Calculated properties

Q: What does GGA-PBEsol give for the (110) facet of CoNi$_{2}$Cu$_{2}$Al$_{5}$ (P4mm, tetragonal) (t$_{film}$ = 4.1 Å)?
A: The work function is 4.76 eV.